Computed values

Q: What does DFT (r2SCAN) give for hexagonal BaYZn$_2$Ge$_2$ (P6$_3$/mmc)?
A: The states at the Fermi level is 0.37 per eV per atom.

Q: What does DFT (r2SCAN) give for cubic Zr$_2$Mo (Fd-3m)?
A: The reflectance (450 nm) is 61 %, the reflectance (550 nm) is 63 %, the reflectance (633 nm) is 66 % and the reflectance (650 nm) is 67 %.

Q: What does r2SCAN shifted to the HSE06 gap + spin-orbit coupling give for BiSeI (P21/m)?
A: The refractive index at long wavelengths is 3.24, the electronic permittivity is 10.5, the refractive index at 589 nm is 3.61, the birefringence at long wavelengths is 0.382, the birefringence at 589 nm is 0.065 and the onset of direct absorption at 1 per μm is 1.27 eV.

Task: estimate the DFT (r2SCAN) result for rhombohedral SrCu$_2$Sn (R-3m).
Answer: interband ε2 (0.5 eV) 16, interband ε2 (0.75 eV) 6.1, interband ε2 (1 eV) 20, interband ε2 (1.25 eV) 31, interband ε2 (1.5 eV) 19 and interband ε2 (2 eV) 13

Task: estimate the DFT (r2SCAN) result for NaBa2IO6 (Fm-3m).
Answer: gap slope with pressure 52.1 meV/GPa, calculated gap slope with log volume -4.57 eV, calculated least direct gap slope with log volume -4.57 eV and hydrostatic bulk modulus 87.7 GPa

Task: estimate the DFT (r2SCAN) result for rhombohedral Sc$_2$InC (R-3m).
Answer: band centre from the Fermi level (filled shells, C 2p) -2.03 eV

Q: What does DFT (r2SCAN) give for the 119Sn Mössbauer spectrum of hexagonal Y$_4$InSnC$_2$ (P-6m2)?
A: The isomer shift against CaSnO3 or SnO2 (Sn) is 2.29 mm/s, the quadrupole splitting (Sn) is 3.43 mm/s, the field gradient Vzz (Sn) is -41.3 ×10²¹ V/m² and the field gradient's asymmetry (Sn) is 0.00.

Task: estimate the r2SCAN+rVV10 result for monoclinic SrCuMnTe$_3$ (P2$_1$/m).
Answer: log moment slope with log volume 0.20 and hydrostatic bulk modulus 36.0 GPa

Task: estimate the DFT (r2SCAN) result for orthorhombic BaMg$_2$MnSe$_4$ (Cmcm).
Answer: mean spins with what they induce (Mn) 4.89 μB

Q: What does DFT (r2SCAN) give for orthorhombic Ti$_4$Pt$_3$Cu$_4$ (Immm)?
A: The electrons per atom (filled shells, Ti 3d) is 2.9, the band centre from the Fermi level (filled shells, Ti 3d) is -2.21 eV, the electrons per atom (filled shells, Pt 5d) is 8.9, the band centre from the Fermi level (filled shells, Pt 5d) is -4.22 eV, the electrons per atom (filled shells, Cu 3d) is 9.7 and the band centre from the Fermi level (filled shells, Cu 3d) is -3.32 eV.

Task: estimate the DFT (r2SCAN) result for tetragonal Li$_2$SrCl$_4$ (I-42d).
Answer: mean Bader charge (Li) 0.91 e, mean Bader charge (Sr) 1.65 e and mean Bader charge (Cl) -0.87 e

Q: What does DFT (r2SCAN) give for triclinic LaCoN$_3$ (P-1)?
A: The elastic constant (C11) is 155 GPa, the elastic constant (C12) is 56.1 GPa, the elastic constant (C13) is 77.3 GPa, the elastic constant (C22) is 177 GPa, the elastic constant (C23) is 47.2 GPa and the elastic constant (C33) is 107 GPa.

Q: What does DFT (r2SCAN) give for Tl2Cu2HfS4 (C2/m)?
A: The mean Bader basin volume (Tl) is 28.3 Å³, the mean Bader basin volume (Cu) is 12.1 Å³, the mean Bader basin volume (Hf) is 12.3 Å³ and the mean Bader basin volume (S) is 24.2 Å³.

Task: estimate the DFT (r2SCAN) result for skutterudite CoSb$_3$.
Answer: bulk modulus 92 GPa
In the lab, it shows a bulk modulus of 90 GPa (skutterudite).

Q: What does DFT (r2SCAN) give for tetragonal BaMg$_2$GaGe (I4mm)?
A: The field gradient Vzz (Ba) is 6.53 ×10²¹ V/m², the field gradient's asymmetry (Ba) is 0.00, the quadrupole coupling size (Ba) is 37.3 MHz, the highest NQR line (Ba) is 18.6 MHz, the field gradient Vzz (Mg) is -0.66 ×10²¹ V/m² and the field gradient's asymmetry (Mg) is 0.30.

Task: estimate the DFT (r2SCAN) result for CaMn2As2 (I4/mmm).
Answer: mean electron mass 0.78 m_e